At the GGA-PBE level, Al2PAs (space group R3m) (-1.5% uniaxial strain along [0001]) shows a volume per atom of 22.0 Å^3/atom.
At the rev-vdW-DF2 level, Ge2BiSbS5 (space group R3m, #160) (-0.8% axial strain in the [0001] direction) shows a volume per atom of 23.3 Å^3/atom.